{"formula": "fluorinated monoclinic HfO2(-111), with 18.3 F per nm²", "case": "surface Hf atom (bonded to 4 F and 4 O; 2.2 Å below the adsorbate-free surface's top heavy atom) beside intact adsorbed hexafluoroacetylacetone (enol), coverage 0.76 per nm²", "xc": "HSE06 ΔSCF on r2SCAN+rVV10 geometries", "remark": "its lab check passed, but had no case like this; the surface is metastable, as it has a lower form; its calibration, in a metal, may not carry over; a bond of the surface opens; less sure for a transition metal in a compound", "Hf 4f7/2 core-electron binding energy (CEBE) from the adsorbate-free substrate's vacuum level on a scale anchored to one measured line [eV]": 25.03}